DFT results

r2SCAN+rVV10 gives Ir single atom + V_S(top) + V_S(bottom), nearest pair, in free-standing 1T-ZrS$_2$ monolayer (as adsorbed) (remark: the spin state depends on the k-mesh) a m$_{Hirshfeld}$(Ir) of 0.00 μB and a total spin moment of the cell of 1 μB.